First-principles data

crystal	symmetry	system	functional	remark	result	experiment
RhCo	P-6m2	-	DFT (LDA)	-	ΔH_f 0.1 eV per atom	-
TaVC2	P4/mmm	-	DFT-PBE	-	density of states N(E) averaged over approximately E_F ± 0.2 eV 0.495 states/eV per atom; mean magnitude of the group velocity on the Fermi surface 5.261 10⁵ m/s	-
6H-SiC	P63mc	started as P63mc (form 2)	DFT-PBEsol	doubtful: it includes the strain energy of another functional's geometry	ΔH_f -0.3 eV per atom	formation enthalpy = -65.2 kJ/mol (6H, 298 K)
ordered GeS0.5Se0.5	Pmc2_1	-	rev-vdW-DF2	-	relative energy vs. Pmn21 ordering 0.249 meV atom⁻¹	-